DFT results

| crystal | symmetry | case | theory | sodium binding energy (weakest-bound atom) [eV] | extraction voltage of the most weakly bound Na atom [V] | negative of the relaxation volume of the lowest-energy Na vacancy [Å³] | net magnetic moment of the cell with one Na atom removed relative to the pristine cell [μB] | onset potential for sodium extraction [V] |
|---|---|---|---|---|---|---|---|---|
| garnet-type Na3Ga3Te2O12 | - | element: Na | DFT-PBEsol | 5.28 | 5.28 | 0.7 | 0.00 | 5.28 |
| Na2ZnTiO4 | Pc, monoclinic | element: Na | DFT-r2SCAN | 4.66 | 4.66 | -3.9 | 1 | 4.66 |